melt-quenched amorphous As-Ge-Te-S (21 at.% Ge, 20 at.% Te and 10 at.% S, balance As) by r2SCAN+rVV10 (remark: a learned potential made the glass) -> harmonic heat capacity at 500 K 0.303 J g⁻¹ K⁻¹, harmonic heat capacity at 600 K 0.305 J g⁻¹ K⁻¹
melt-quenched amorphous Te-Si-Sb (15 at.% Si and 9 at.% Sb, balance Te) by r2SCAN+rVV10 (remark: a learned potential made the glass) -> harmonic heat capacity at 500 K 0.219 J g⁻¹ K⁻¹, harmonic heat capacity at 600 K 0.220 J g⁻¹ K⁻¹
melt-quenched amorphous Te-Ge-Se (31 at.% Ge and 21 at.% Se, balance Te) by r2SCAN+rVV10 (remark: a learned potential made the glass) -> harmonic heat capacity at 500 K 0.245 J g⁻¹ K⁻¹, harmonic heat capacity at 600 K 0.246 J g⁻¹ K⁻¹
melt-quenched amorphous Si0.672N0.328:H (36 at.% H, 2.066 g/cc) by r2SCAN+rVV10 (remark: a learned potential made the glass) -> harmonic heat capacity at 500 K 1.16 J g⁻¹ K⁻¹, harmonic heat capacity at 600 K 1.24 J g⁻¹ K⁻¹
amorphous Mo77Cu23 by DFT (r2SCAN) (remark: a learned potential made the glass; some cells are partly ordered) -> harmonic heat capacity at 100 K 0.177 J g⁻¹ K⁻¹, harmonic heat capacity at 150 K 0.225 J g⁻¹ K⁻¹, harmonic heat capacity at 200 K 0.247 J g⁻¹ K⁻¹, harmonic heat capacity at 250 K 0.259 J g⁻¹ K⁻¹, harmonic heat capacity at room temperature 0.265 J g⁻¹ K⁻¹, harmonic heat capacity at 400 K 0.272 J g⁻¹ K⁻¹
melt-quenched amorphous tantalum titanium lead oxide (Ti/(Ta+Ti+Pb) = 0.3, Pb/(Ta+Ti+Pb) = 0.2) by r2SCAN+rVV10 (remark: a learned potential made the glass) -> harmonic heat capacity at 500 K 0.377 J g⁻¹ K⁻¹, harmonic heat capacity at 600 K 0.390 J g⁻¹ K⁻¹
melt-quenched amorphous Si-H-N-O (24 at.% H, 7 at.% N and 7 at.% O, balance Si, 2.322 g/cc) by r2SCAN+rVV10 (remark: a learned potential made the glass) -> harmonic heat capacity at 100 K 0.291 J g⁻¹ K⁻¹, harmonic heat capacity at 150 K 0.460 J g⁻¹ K⁻¹, harmonic heat capacity at 200 K 0.602 J g⁻¹ K⁻¹, harmonic heat capacity at 250 K 0.715 J g⁻¹ K⁻¹, harmonic heat capacity at room temperature 0.802 J g⁻¹ K⁻¹, harmonic heat capacity at 400 K 0.922 J g⁻¹ K⁻¹
melt-quenched amorphous Si-Te-Sn (39 at.% Te and 15 at.% Sn, balance Si) by r2SCAN+rVV10 (remark: a learned potential made the glass) -> harmonic heat capacity at 100 K 0.187 J g⁻¹ K⁻¹, harmonic heat capacity at 150 K 0.228 J g⁻¹ K⁻¹, harmonic heat capacity at 200 K 0.253 J g⁻¹ K⁻¹, harmonic heat capacity at 250 K 0.270 J g⁻¹ K⁻¹, harmonic heat capacity at room temperature 0.280 J g⁻¹ K⁻¹, harmonic heat capacity at 400 K 0.292 J g⁻¹ K⁻¹
a-Zr-Si (21 at.% Si, balance Zr) by DFT (r2SCAN) (remark: a learned potential made the glass) -> harmonic heat capacity at 100 K 0.203 J g⁻¹ K⁻¹, harmonic heat capacity at 150 K 0.254 J g⁻¹ K⁻¹, harmonic heat capacity at 200 K 0.278 J g⁻¹ K⁻¹, harmonic heat capacity at 250 K 0.292 J g⁻¹ K⁻¹, harmonic heat capacity at room temperature 0.300 J g⁻¹ K⁻¹, harmonic heat capacity at 400 K 0.308 J g⁻¹ K⁻¹
melt-quenched amorphous silicon sodium aluminum oxide (Na/(Si+Na+Al) = 0.19, Al/(Si+Na+Al) = 0.1) by r2SCAN+rVV10 (remark: a learned potential made the glass; the cells have voids) -> harmonic heat capacity at 500 K 0.992 J g⁻¹ K⁻¹, harmonic heat capacity at 600 K 1.05 J g⁻¹ K⁻¹
melt-quenched amorphous Si0.358C0.42N0.222:H (19 at.% H, 2.584 g/cc) by r2SCAN+rVV10 (remark: a learned potential made the glass) -> harmonic heat capacity at 100 K 0.170 J g⁻¹ K⁻¹, harmonic heat capacity at 150 K 0.337 J g⁻¹ K⁻¹, harmonic heat capacity at 200 K 0.501 J g⁻¹ K⁻¹, harmonic heat capacity at 250 K 0.651 J g⁻¹ K⁻¹, harmonic heat capacity at room temperature 0.783 J g⁻¹ K⁻¹, harmonic heat capacity at 400 K 0.991 J g⁻¹ K⁻¹
a-Zr-Si (22 at.% Si, balance Zr) by DFT (r2SCAN) (remark: a learned potential made the glass) -> harmonic heat capacity at 100 K 0.204 J g⁻¹ K⁻¹, harmonic heat capacity at 150 K 0.255 J g⁻¹ K⁻¹, harmonic heat capacity at 200 K 0.280 J g⁻¹ K⁻¹, harmonic heat capacity at 250 K 0.294 J g⁻¹ K⁻¹, harmonic heat capacity at room temperature 0.302 J g⁻¹ K⁻¹, harmonic heat capacity at 400 K 0.311 J g⁻¹ K⁻¹
melt-quenched amorphous C:H (50 at.% H, 1.605 g/cc) by r2SCAN+rVV10 (remark: a learned potential made the glass) -> harmonic heat capacity at 500 K 1.87 J g⁻¹ K⁻¹, harmonic heat capacity at 600 K 2.15 J g⁻¹ K⁻¹
melt-quenched amorphous titanium tellurium oxide (Ti0.57Te0.43O2) by r2SCAN+rVV10 (remark: a learned potential made the glass) -> harmonic heat capacity at 100 K 0.205 J g⁻¹ K⁻¹, harmonic heat capacity at 150 K 0.307 J g⁻¹ K⁻¹, harmonic heat capacity at 200 K 0.387 J g⁻¹ K⁻¹, harmonic heat capacity at 250 K 0.447 J g⁻¹ K⁻¹, harmonic heat capacity at room temperature 0.492 J g⁻¹ K⁻¹, harmonic heat capacity at 400 K 0.549 J g⁻¹ K⁻¹
melt-quenched amorphous Ge-Se-Sb (39 at.% Se and 11 at.% Sb, balance Ge) by r2SCAN+rVV10 (remark: a learned potential made the glass) -> harmonic heat capacity at 100 K 0.217 J g⁻¹ K⁻¹, harmonic heat capacity at 150 K 0.259 J g⁻¹ K⁻¹, harmonic heat capacity at 200 K 0.279 J g⁻¹ K⁻¹, harmonic heat capacity at 250 K 0.289 J g⁻¹ K⁻¹, harmonic heat capacity at room temperature 0.295 J g⁻¹ K⁻¹, harmonic heat capacity at 400 K 0.301 J g⁻¹ K⁻¹
amorphous Hf57Ta43 oxide by r2SCAN+rVV10 (remark: a learned potential made the glass) -> harmonic heat capacity at 500 K 0.330 J g⁻¹ K⁻¹, harmonic heat capacity at 600 K 0.342 J g⁻¹ K⁻¹